Calculated properties

At the DFT-r2SCAN level, a CaCu4P3(001) slab [P4/mmm] (outermost layer half a layer of Ca, subsurface P) shows a surface energy of 1.00 J/m^2.
According to r2SCAN+rVV10, the (110) surface of In2TeS2 [I41md] (ending in In over half a plane of S and Te, from the bulk band edges) has a VBM depth below vacuum of 5.80 eV.
At the r2SCAN with HSE06 band edges level, Sb on Sn's site in Be2Sn2As3P [C2] shows a ZPL energy for hole capture by the 0 charge state of 0.96 eV, a reorganization energy for hole capture by the q = 0 defect of 0.18 eV, an average phonon energy ⟨ħω⟩ for hole trapping at a defect of charge 0 of 28 meV, a lower bound on the Huang–Rhys factor S for hole capture in charge state 0 of 6.4, a classical barrier ΔEb for non-radiative hole capture in the 0 charge state of 0.84 eV and an Eem (radiative h⁺ capture, initial charge 0) of 0.78 eV.
At the r2SCAN+rVV10 with HSE06 band edges level, a Ge atom occupying an As lattice site (GeAs) in As2SO6 [P2_12_12] shows a (+/0) donor level above the valence band of 1.79 eV, a (+/0) donor level below the conduction band of 4.00 eV, a (0/-) acceptor level above the valence band of 1.80 eV and a (0/-) acceptor level below the conduction band of 3.99 eV.